1. α-cristobalite SiO₂(101) with 4.9 single Si-OH groups per nm², reaction O-SnCl* + Sb(SiMe3)3 → O-Sn(Sb(SiMe3)2)* + SiMe3Cl (ligand swap with a co-reactant; following O-H* + SnCl2 → O-SnCl* + HCl; the grafted Sn is bonded to one O and one OH of the surface), 1.63 nm² slab cell: r²SCAN+rVV10 ΔE_ZPE of the intrinsic activation barrier (adsorbed state → TS) -0.01 eV, ZPE(TS) − ZPE(separated reactants) -0.01 eV, change in the pre-reaction adsorption energy on including ZPE 0.00 eV, ΔZPE of reaction (separated reactants → separated products) 0.02 eV
2. wurtzite AlN, (Ti_Al–Zr_Al) defect complex, charge 0, spin 1, about Cs symmetry, nucleus: Ti with 4 N at 1.99 to 2.10 Å, part of the defect and with the most spin: DD-PBE0 on HSE06 geometries (remark: not checked against measurements; the ground state is unsure) nuclear quadrupole coupling constant CQ of ⁴⁷Ti 20.9 MHz
3. amorphous In-Zn mixed oxide with a molar In-to-Zn ratio of 1:2, In atom (bonded to 5 O at 2.07 to 2.20 Å), pristine, quenched model 5: HSE06 on r²SCAN geometries (remark: such values missed their lab check, which had only other elements; a learned potential made the glass; the sign means little, as η is near 1) indium-115 quadrupolar coupling C_Q -190 MHz
4. Si-site N complexed with H in the vicinity of the Si(001)–HfO₂ interface, at a depth of 2.1 Å in Si, measured from interface 1 between its upper (001) face and HfO₂: HSE06 (remark: one site in one model; its depth differs with its charge; this method missed its lab check) isotropic Si-29 hyperfine coupling constant of the atom with the largest spin density, charge state +1 -160.0 MHz
5. β-Si₃N₄ (P6₃/m, hexagonal), Ga_Si, neutral defect, S = 1/2, concentration 1 × 10²⁰ cm⁻³, directionally averaged: r²SCAN + T-matrix and Boltzmann transport (remark: this method missed its lab check; leaves out scattering by the defect's spin or reorientation; may not be converged in the phonon mesh; this method makes the pure crystal's conductivity far too high; sensitive to a small gap between the defect's levels) lattice thermal conductivity κL at 300 K in the mass-only approximation for defect scattering 127 W/m·K, LTC at 300 K with the defect modelled solely by changes in interatomic force constants 117 W/m·K
6. the reaction SiHCl3* → SiHCl2* + Cl* on Co/Si-terminated CoSi(100) precovered with 8.5 Cl per nm², 1.17 nm² cell: harmonic transition-state theory on rev-vdW-DF2 (remark: this method missed its lab check on clean surfaces' barriers; the surface itself rearranges; the layer rearranges into a higher form than its reference, and a lower one may exist; the saddle has no imaginary mode on a rigid slab) base-10 logarithm of the per-site reverse rate constant in s⁻¹ at 300 °C and unit coverages 7.9
7. Si–Si bond cleavage in the silicon cluster model SiH₃-SiH₃ by OH⁻ in aqueous solution, no extra explicit H2O, [etchant] = 1 M, associative mechanism: PBE0-D3(BJ)/SMD//B3LYP-D4 (remark: this method missed its lab check; the vibrations don't confirm a saddle; with so few waters the separated reactants lie too high, so the etchant seems too reactive) Gibbs energy of activation Δ‡G for TS1 measured from the isolated reactants (formation of the Si-O bond, 25 °C) 30.7 kJ mol⁻¹
8. Si3N4 on Si(001), N atom (bonded to 3 Si at 1.75 to 1.78 Å; 2.4 Å from the defect's centre; 1.7 Å into the amorphous Si3N4 from the interface) at an N vacancy (charge +1; 1.6 Å into the amorphous Si3N4 from the interface) in a stack: HSE06 ΔSCF (remark: atoms' shifts narrowly missed their lab check; one small model of the interface) N 1s XPS peak shift toward higher binding energy from the average position inside the amorphous Si₃N₄ before the defect is introduced 0.26 eV
9. cubic Y₂O₃ (Ia3̄, cubic), (Hf_Y–V_O) defect complex, charge 0, spin 1/2, on the Y site with 6 O at a mean 2.28 Å, about C1 symmetry, nucleus: Y with 5 O at 2.27 to 2.34 Å, 3.92 Å from the atom with the most spin: HSE06 (remark: hardly checked against measurements for such a metal; the orbital term is left out, and may be large; the isotropic part lacks core polarization) smallest-magnitude principal value of the ⁸⁹Y hyperfine tensor -60.0 MHz, intermediate-magnitude principal component of A(⁸⁹Y) -61.3 MHz, ⁸⁹Y hyperfine A-tensor eigenvalue of largest magnitude -69.8 MHz
10. aqueous-phase Si–N bond scission by HF + H₃O⁺ in the SiCN model cluster SiF₃-NHCH₃, with 3 extra water molecules treated explicitly, 1 mol L⁻¹ preassembled etchant, via an associative pathway: DLPNO-CCSD(T)/CBS//B3LYP-D4 plus ωB97M-V/SMD solvation (remark: this method missed its lab check) ΔG of the reactant complex vs. separated reactants (25 °C) 31.8 kJ mol⁻¹, Gibbs free energy at 25 °C of adduct intermediate Int1 referenced to the infinitely separated reactants -37.2 kJ mol⁻¹, ΔG(separated reactants → adduct Int2) at 25 °C -75.1 kJ mol⁻¹, Gibbs energy of the third activated complex (breaking of the Si-N bond and transfer of H) minus that of the separated reactants at 25 °C -1.1 kJ mol⁻¹, Gibbs free energy of the product complex relative to the separated reactants at 25 °C -115.5 kJ mol⁻¹
11. amorphous In-Ga-Zn-O (In:Ga:Zn = 2:3:1), O atom (bonded to 1 In and 2 Ga at 1.84 to 2.43 Å), pristine, quenched model 6: r2SCAN (remark: such values missed their lab check; a learned potential made the glass) ¹⁷O quadrupolar coupling constant C_Q 6.07 MHz, quadrupolar asymmetry parameter ηQ 0.40
12. Al(N(CH₃)₂)3F adsorbed on the Al/Ru-terminated RuAl(110) surface: rev-vdW-DF2 net charge of the adsorbed species by Bader analysis -0.61 e, ΔΦ upon adsorption (1 adsorbate per 1.77 nm²) -0.44 eV, harmonic ν_max of the adsorbate 3094 cm^-1
13. one H2S molecule on free-standing monolayer 1H-MoS2 with a hole of one ring (three Mo and three S columns), dissociated and chemisorbed: RPBE-D3(0) on r²SCAN+rVV10 geometries (remark: one such state, which may not be the lowest) largest absolute site moment pointing against the main moment, in its PAW sphere 1.31 μ_B, μ_max (PAW sphere) 1.32 μ_B
14. clean (110) face of GaAs, reaction GaCl3(g) → GaCl2* + Cl* (dissociative adsorption; GaCl2 goes to the As atom and Cl to the Ga atom) at two bonded surface atoms (bare Ga and bare As), 1.35 nm² slab cell: r²SCAN+rVV10 (remark: not checked against measurements) adsorption energy of the reactant before it reacts (negative values mean binding) -2.27 eV, energy of the product relative to the separated reactants -1.75 eV
15. an extra Mn atom in amorphous HfO2, Fermi level at mid-gap: r²SCAN+rVV10 on r²SCAN geometries (remark: not checked against measurements; a learned potential made the glass) q of the most stable charge state 2 e
16. amorphous In-Ga-Zn-O (In:Ga:Zn = 1:2:1), O atom (bonded to 1 In and 2 Ga; 2.61 Å from the defect) at an O vacancy with one H 3.9 Å away (charge -1; as H on metal; the missing O was bonded to 1 In, 2 Ga and 1 Zn; the metals nearest to the vacant site are Ga at 1.8 Å, In at 2.0 Å, In at 2.2 Å, Zn at 2.5 Å and In at 3.2 Å): HSE06 on r²SCAN geometries (remark: such values missed their lab check; a learned potential made the glass; the structure isn't a minimum in HSE06; metals trap two of the electrons, and in HSE06 such forms are almost never as stable as charge +1) ¹⁷O quadrupolar coupling constant C_Q 6.48 MHz
17. gas-phase protolysis MgCp2 + N2H4 → Mg(NH2NH)Cp + CpH: r²SCAN-D4//ωB97X-D3(BJ) heat of reaction ΔH at 298 K 83.5 kJ mol⁻¹
18. adsorbate-free Rh(111) surface, ordered monolayer of the carboxylic acid C12H24O3 (R-COOH → RCOO* + ½ H2, R = 11-hydroxyundecyl), 1-molecule cell, 5.36 molecules/nm²: BEEF-vdW on rev-vdW-DF2 geometries (remark: this kind of calculation missed its lab check; such changes were mostly too negative) work function shift ΔΦ on coating -1.84 eV
19. GaAlAs₂ in the P-4m2 structure with 12.5% Mg occupancy of the Ga sublattice (1.4×10²¹ cm⁻³), ordered alloy, periodic dopants in charge state q = 0, undoped lattice parameters from r2SCAN, w/o SOC: r2SCAN (remark: not checked against measurements) undoped-host Γ-valley offset EΓ − Ec 0.074 eV, doping-induced shift of the Γ valley relative to the conduction band edge 0.026 eV, Ec(0.94 of Γ→M) − E_CBM in the undoped host 0.303 eV, change on doping of the conduction-band valley energy at 0.94 from Γ to M relative to EC -0.096 eV
20. amorphous In-Ga mixed oxide with a molar In-to-Ga ratio of 1:5, O atom (neighbours Ga at 1.79 Å (which has 3 O), Ga at 2.07 Å (5 O), In at 2.13 Å (4 O); 2.61 Å from the defect) at an O vacancy with one H 3.9 Å away (charge 0; as H on metal; the missing O was bonded to 1 In and 2 Ga; the metals nearest to the vacant site are Ga at 1.8 Å, In at 1.8 Å, Ga at 2.3 Å, In at 3.3 Å and Ga at 3.5 Å): HSE06 on r²SCAN geometries (remark: not checked against measurements; a learned potential made the glass; this form is never the stable one in HSE06) A_iso(¹⁷O) -16.5 MHz, principal ¹⁷O hyperfine coupling constant of smallest magnitude -4.1 MHz, ¹⁷O hyperfine tensor eigenvalue of second-largest magnitude -4.6 MHz, largest-magnitude ¹⁷O A-tensor principal component -40.9 MHz
21. amorphous In-Zn mixed oxide with a molar In-to-Zn ratio of 2:1, O atom (bonded to 2 In and 2 Zn; 3.30 Å from the defect) at interstitial H (charge +1; as a hydroxyl; nearest metals In at 2.5 Å, In at 2.6 Å, Zn at 2.7 Å, In at 2.8 Å and Zn at 2.9 Å): r2SCAN (remark: not checked against measurements; a learned potential made the glass; without the cell's charged background, about 0.2 eV higher per unit of positive charge; with the core hole its sign may differ) initial-state ΔBE(O 1s) vs. the O mean in the defect-free film 0.12 eV, initial-state contribution to the O 1s binding energy shift, referenced to the same atom with no defect present 0.00 eV
22. Al(CH₃)₃* + CuI* → Al(CH₃)₃I* + Cu* on Al/Cu-terminated η2-CuAl(001) (b < c < a setting): r²SCAN+rVV10//rev-vdW-DF2 (remark: the same calculation in rev-vdW-DF2 missed its lab check; further bonds break past the saddle) ΔE‡ from the separately adsorbed reactants 1.16 eV
23. Hf-O bond breaking by HF(aq) in HfO₂ modeled as a Hf(OH)₃-OHf(OH)₃ cluster, explicit solvation by 4 extra H2O, etchant conc. 1 M, alternate mechanism to the lowest found, via initial addition of the new ligand to the metal: r²SCAN-D4/SMD//B3LYP-D4 (remark: this method missed its lab check; the metal has fewer neighbors than in many solids, so may react far more easily than its film; the metal may hold too few waters; ωB97M-V's barriers on metals are below measured ones; forms with a further bridge, which can be much lower, were left out) maximum Gibbs energy rise from the reactants or any minimum to a later transition state at 25 °C 54.5 kJ mol⁻¹
24. reaction Ni(CH2CHCH2)(Cp)* → Ni(CH2CHCH)(Cp)* + H* on Ni-terminated δ-Ni2Si(100) (axes b < a < c) precovered with 1.9 CH2CHCH2 per nm², simulation cell of 1.05 nm² in the surface plane: r²SCAN+rVV10//rev-vdW-DF2 (remark: the same calculation in rev-vdW-DF2 missed its lab check on clean surfaces' barriers; the layer rearranges into a higher form than its reference, and a lower one may exist; it binds differently on the clean surface) ΔETS relative to the clean surface (gas-phase reference for both) 1.59 eV